| compound | space group | functional | energy of the lowest d-d exciton by the Bethe-Salpeter equation [eV] |
|---|---|---|---|
| monoclinic VCaSi2O6 | #15 | the spin-polarised Bethe-Salpeter equation (on G0W0's levels from HSE06) | 1.17 |
| monoclinic NiS3O9 | #9 | the spin-polarised Bethe-Salpeter equation (on G0W0's levels from HSE06) | 0.74 |
| orthorhombic VY3O6 | #36 | the spin-polarised Bethe-Salpeter equation (on G0W0's levels from HSE06) | 0.44 |
| CrNaGe2O6 pyroxene | - | the spin-polarised Bethe-Salpeter equation (on G0W0's levels from HSE06) | 1.77 |